First-principles data

| Formula | Space group | System | Method | Volume [Å³/atom] |
|---|---|---|---|---|
| Hf2Sn3S2Se8 | P3m1 | +4.5% biaxial strain in the (0001) plane | rev-vdW-DF2 | 26.3 |